compound	space group	method	remark	E_f [eV per atom]
GaInAlBSbAs3	Pm	PET-MAD-S 1.6 (machine-learned potential)	-	-0.18
Zn2AuLa	R3m	DFT-HSE06	doubtful: it includes the strain energy of another functional's geometry	-0.46